DFT results

crystal & symmetry & functional & vL (polycrystal) [km/s] & transverse sound velocity vt of the polycrystalline aggregate [km/s] & Debye temperature from elastic constants [K] \\
\hline
La2Yb2Se5S & Cm & DFT (PBEsol) & 4.022 & 2.108 & 238.9 \\
Hf₂Ru₆C & Fm-3m, cubic & PET-OMat-S (machine-learned potential) & 5.440 & 2.783 & 383.2 \\
CaYAgAl & F-43m, cubic & PET-OMat-S (machine-learned potential) & 4.377 & 2.379 & 270.9 \\
CsKTl₂Se₄ & I422, tetragonal & DFT (PBEsol) & 2.377 & 1.314 & 138.6 \\